Simulation summary

At the PBEsol level, Pt2AuTe3 (P-3m1, #164) (remark: without LO-TO splitting) shows an ω_max(Γ) of 199 1/cm.
According to PBEsol, Cu2CdSiSe3Te (Cm, #8) (remark: without LO-TO splitting) has an ω_max(Γ) of 390 1/cm.
At the PBEsol level, Nb4B2SnGe (P-6m2, #187) (remark: without LO-TO splitting) shows an ω_max(Γ) of 633 1/cm.
At the SevenNet-l3i5 (machine-learned potential) level, Co2Sn3 (P63/mmc, #194) (remark: without LO-TO splitting) shows an ω_max(Γ) of 225 1/cm.
According to PBEsol, AuAg4Sn (Amm2, #38) (remark: without LO-TO splitting) has an ω_max(Γ) of 164 1/cm.
According to PBEsol, SrCuNiF6 (C2, #5) (remark: without LO-TO splitting) has an ω_max(Γ) of 458 1/cm.
At the PET-OMat-S (machine-learned potential) level, V4AlSe8 (F-43m, #216) (remark: without LO-TO splitting) shows an ω_max(Γ) of 349 1/cm.
According to PBEsol, Sc6IrAs2 (P-62m, #189) (remark: without LO-TO splitting) has an ω_max(Γ) of 292 1/cm.
According to PET-OMat-S (machine-learned potential), Pd2AuSn4 (R-3m, #166) (remark: without LO-TO splitting) has an ω_max(Γ) of 161 1/cm.
At the MACE-MPA-0 (machine-learned potential) level, FeGe3 (P-1) (remark: without LO-TO splitting) shows an ω_max(Γ) of 235 1/cm.
At the SevenNet-l3i5 (machine-learned potential) level, V2CGe (R3m, #160) (remark: without LO-TO splitting) shows an ω_max(Γ) of 589 1/cm.
According to MACE-MPA-0 (machine-learned potential), Fe3Co4 (I4/mmm) (remark: without LO-TO splitting) has an ω_max(Γ) of 258 1/cm.
At the PBEsol level, Y5NiAu4 (P4/mmm) (remark: without LO-TO splitting) shows an ω_max(Γ) of 181 1/cm.
At the SevenNet-l3i5 (machine-learned potential) level, Ir4Al (I4/m) (remark: without LO-TO splitting) shows an ω_max(Γ) of 266 1/cm.
At the PBEsol level, BaCoGe (P4/nmm, #129) (remark: without LO-TO splitting) shows an ω_max(Γ) of 290 1/cm.
At the PBEsol level, Au2CuSn3 (P6322, #182) (remark: without LO-TO splitting) shows an ω_max(Γ) of 201 1/cm.